Compound; Symmetry; System; Functional; Remark; Result
NaIn; Fd-3m; (110) face; DFT-r2SCAN; -; specific surface energy 0.45 J m-2
CuHg2BS4; I-4; -; DD-r2SCANH with spin-orbit coupling; -; calculated VBM–CBM gap 1.05 eV
BaHg2Bi; Fm-3m; -; r2SCAN+rVV10; -; atomic volume 30.5 Å³/atom
BiSc7In8Se16; C2/m; -; HSEsol; without spin-orbit coupling; calculated VBM–CBM gap 0.20 eV
Nb5S8; P6_3/mmc; -; DFT-r2SCAN; -; bulk modulus B0 90 GPa
PbSn3Te4; Pm-3m; -; r2SCAN+rVV10; -; bulk modulus B0 46 GPa
Mg2Cu3Zn; P6_3/mmc; -; r2SCAN+rVV10; -; "shear modulus 47 GPa; modulus of elasticity 123 GPa"
CaPbTi2O6; Amm2; -; G0W0 with spin-orbit coupling; -; calculated VBM–CBM gap 4.28 eV
Er2InTe; Cmcm; -; DFT-r2SCAN; 4f moments left out; magnetization M 0.00 μB/atom
HgZn4TeSe4; Imm2; -; DFT-r2SCAN; -; "shear modulus 25 GPa; modulus of elasticity 65 GPa"
Y3BiTe2; Immm; (103) face; DFT-r2SCAN; -; specific surface energy 0.43 J m-2
Pd5AuIn3; P6_3/mcm; (21-30) face; DFT-r2SCAN; -; WF 4.50 eV
ordered Mg0.25Zn0.75Se; I-42m; P_Se defect; the study of a defect in DD-RSH-CAM (with r2SCAN's lattice and size correction); -; "DD-RSH-CAM donor ionization energy 2.59 eV; DD-RSH-CAM acceptor transition level of the defect relative to the valence band maximum 1.16 eV; DD-RSH-CAM depth of the defect's deepest level from the nearer band edge 1.16 eV"
Al8SiO14; Pmc2_1; -; DFT-r2SCAN; -; "shear modulus 74 GPa; modulus of elasticity 184 GPa"
Mg2CdZnO4; Pmn21; -; DFT-r2SCAN; -; atomic volume 12.8 Å³/atom
La4Au; C2/m; -; DFT-PBEsol; -; magnetization M 0.00 μB/atom
BaMn3O6; Pnma; -; DFT-r2SCAN; -; atomic volume 12.8 Å³/atom
Sc5SiTe5; C2/m; (010) surface; DFT-r2SCAN; -; adsorption energy of intact NH3 (r²SCAN) -1.15 eV
Ca2GeO4; Pbam; -; r2SCAN+rVV10, averaged at 300 K; -; direction-averaged hole mass 2.27 m_e
HfNb5C6; C2/m; dilute S impurity; DFT-r2SCAN; -; "solution energy of S on the C site 0.41 eV; enthalpy of solution of S substituting for C at the solubility limit 2.00 eV; misfit volume of substitutional sulfur on the carbon sublattice 10.9 Å3"
In3Te4; P-3m1; (0001) face; r2SCAN+rVV10; -; specific surface energy 0.13 J m-2
Zr6NiGa2; P-62m; (0001) face; DFT-r2SCAN; -; specific surface energy 1.81 J m-2
ScMn4P2; P42/mnm; -; DFT-r2SCAN; -; ΔHf -0.70 eV atom⁻¹
Ga2Si2O7; P2_1/c; -; DFT-r2SCAN; -; "self-trapped hole level depth 2.64 eV; self-trapping energy for holes 1.10 eV; STH level depth on oxygen 2.64 eV"